Simulation summary

ScCoCuSn (No. 216)
functional: r²SCAN+rVV10
density of electronic states g(E) within roughly 0.4 eV on either side of the Fermi level: 0.694 states/eV per atom

Zr4SiC2 (P21/m), neutral Zr vacancy (16-fold site), 28-atom cell
functional: DFT-PBEsol
density of electronic states g(E) within roughly 0.4 eV on either side of the Fermi level: 0.506 states/eV per atom

PrNiZn (P-62m)
functional: HSE12s
remark: doubtful: it relaxed to a cell whose proportions differ from the given one's by over 8%
density of electronic states g(E) within roughly 0.4 eV on either side of the Fermi level: 0.555 states/eV per atom
spin polarization near the Fermi level: 2.30 %
highest spin magnetic moment among all atomic sites: 2.056 μ_B

HfPd2Au (No. 123), point defect Pd_{Hf}[0], 32-site supercell
functional: r²SCAN+SOC
density of electronic states g(E) within roughly 0.4 eV on either side of the Fermi level: 0.322 states/eV per atom

Sc2Cu3Al (No. 194), point defect V_{Al}[0], 36-site supercell
functional: DFT-PBEsol
remark: doubtful: the average over energy may be far from the value at the Fermi level itself, and can even change the other way
density of electronic states g(E) within roughly 0.4 eV on either side of the Fermi level: 0.809 states/eV per atom

Zr3In2Al (P4/mmm)
functional: DFT-HSE06
density of electronic states g(E) within roughly 0.4 eV on either side of the Fermi level: 0.506 states/eV per atom

Ti3AlC (No. 12)
functional: BEEF-vdW
density of electronic states g(E) within roughly 0.4 eV on either side of the Fermi level: 0.710 states/eV per atom

Fe5Ni3B4 (No. 38), point defect V_{Fe}[0] (site 4 of 4), 36-site supercell
functional: HSE12s
density of electronic states g(E) within roughly 0.4 eV on either side of the Fermi level: 0.241 states/eV per atom
spin polarization near the Fermi level: -13.20 %
total spin moment m_s of the cell: 46.77 μ_B
highest spin magnetic moment among all atomic sites: 3.420 μ_B

W3MoGeSi7 (No. 44)
functional: r²SCAN+SOC
density of electronic states g(E) within roughly 0.4 eV on either side of the Fermi level: 0.111 states/eV per atom

W2Rh9Ga (No. 123)
functional: DFT-HSE06
density of electronic states g(E) within roughly 0.4 eV on either side of the Fermi level: 0.410 states/eV per atom

FeCo6Ga5 (No. 65)
functional: DFT-PBEsol
density of electronic states g(E) within roughly 0.4 eV on either side of the Fermi level: 0.582 states/eV per atom
spin polarization near the Fermi level: 5.98 %
Voigt–Reuss–Hill shear modulus: 69.25 GPa
E_Hill: 186.6 GPa
highest spin magnetic moment among all atomic sites: 2.790 μ_B
polycrystalline Poisson's ratio ν (Hill average): 0.347

Zr2AuAg (No. 123)
functional: DFT-PBEsol
density of electronic states g(E) within roughly 0.4 eV on either side of the Fermi level: 0.995 states/eV per atom

Mn4N (Pm-3m)
functional: vdW-DF-cx
remark: doubtful
density of electronic states g(E) within roughly 0.4 eV on either side of the Fermi level: 0.954 states/eV per atom
spin polarization near the Fermi level: 43.01 %
highest spin magnetic moment among all atomic sites: 3.040 μ_B
experiment: ordered moment = 3.9 μB (for Mn, corner Mn site)

In3Al3N4As2 (Cm), neutral N vacancy (next to 3 Al), 36-atom cell
functional: HSEsol
density of electronic states g(E) within roughly 0.4 eV on either side of the Fermi level: 0.128 states/eV per atom

TaMnPt2 (I4/mmm)
functional: HISS
density of electronic states g(E) within roughly 0.4 eV on either side of the Fermi level: 0.351 states/eV per atom
spin polarization near the Fermi level: -36.28 %
highest spin magnetic moment among all atomic sites: 4.101 μ_B

Ca3Zn8In3 (No. 12)
functional: r²SCAN+SOC
density of electronic states g(E) within roughly 0.4 eV on either side of the Fermi level: 0.352 states/eV per atom

BaZnGe3 (No. 107)
functional: DFT-r2SCAN
density of electronic states g(E) within roughly 0.4 eV on either side of the Fermi level: 0.294 states/eV per atom

Ir2W2PO9 (P1), close pair
functional: DFT-r2SCAN
density of electronic states g(E) within roughly 0.4 eV on either side of the Fermi level: 0.240 states/eV per atom

Fe5Co3Pt8 (No. 6)
functional: DFT (LDA)
density of electronic states g(E) within roughly 0.4 eV on either side of the Fermi level: 0.960 states/eV per atom
spin polarization near the Fermi level: -40.88 %
highest spin magnetic moment among all atomic sites: 2.954 μ_B

Ba6PdAg5 (C2/m), neutral Pd-on-Ag antisite (next to 8 Ba), 36-atom cell
functional: HSEsol
density of electronic states g(E) within roughly 0.4 eV on either side of the Fermi level: 0.677 states/eV per atom

discandium carbide (No. 164), point defect Lu_{Sc}, 1 out of 18
functional: DFT-PBEsol
density of electronic states g(E) within roughly 0.4 eV on either side of the Fermi level: 0.819 states/eV per atom

CoNiGe4 (No. 69), point defect Ge_{i}[0], 24-site supercell
functional: DFT-r2SCAN
density of electronic states g(E) within roughly 0.4 eV on either side of the Fermi level: 0.399 states/eV per atom

TiNb2Si2 (No. 127), point defect In_{Si}, 1 out of 12
functional: HSEsol
density of electronic states g(E) within roughly 0.4 eV on either side of the Fermi level: 0.227 states/eV per atom

SrPdP (No. 109), point defect O_{P}, 1 out of 10
functional: DFT-PBEsol
density of electronic states g(E) within roughly 0.4 eV on either side of the Fermi level: 0.418 states/eV per atom